Calculated properties

LiBr (F-43m), neutral Kr interstitial, 54-atom cell by r²SCAN → computed largest energy gap near the Fermi level 4.750 eV, computed E_gap (HOMO-LUMO) 4.750 eV; vs lab value: undoped LiBr (NaCl structure, Fm-3m): band gap 7.6 eV
Mg₂GaAl₃O₈ (No. 160), neutral magnesium antisite on the aluminum site, cell size N_atoms = 56 by SCAN0 → computed largest energy gap near the Fermi level 5.260 eV, computed E_gap (HOMO-LUMO) 1.256 eV, total spin magnetic moment of the cell 1 μ_B, largest single-site spin moment (m_max) 0.245 μ_B
InGa₃Sb₄ (No. 6) by M06 → computed largest energy gap near the Fermi level 0.869 eV, computed E_gap (HOMO-LUMO) 0.869 eV; vs lab value: Ga0.75In0.25Sb (alloy, F-43m): band gap 0.5 eV (polycrystal, 300 K, electrical and optical)
Cs2SrMgBi2 (P-4m2) by LDA → computed largest energy gap near the Fermi level 0.472 eV, computed E_gap (HOMO-LUMO) 0.472 eV
ZrSHCl (R3m), neutral S vacancy, 28-atom cell by SG4 → computed largest energy gap near the Fermi level 1.287 eV, computed E_gap (HOMO-LUMO) 0.524 eV
InGa₅P₆ (No. 6), neutral lithium at an interstitial site, cell size N_atoms = 24 by GGA-PBEsol → computed largest energy gap near the Fermi level 1.288 eV, computed E_gap (HOMO-LUMO) 0.000 eV
Ga₂SeS (No. 8), neutral selenium vacancy (site 3 of 3), cell size N_atoms = 36 by SOGGA11-X → computed largest energy gap near the Fermi level 2.908 eV, computed E_gap (HOMO-LUMO) 2.908 eV
rutile PbO₂ by HISS → computed largest energy gap near the Fermi level 0.605 eV, computed E_gap (HOMO-LUMO) 0.605 eV; vs lab value: optical gap 1.7 eV (β)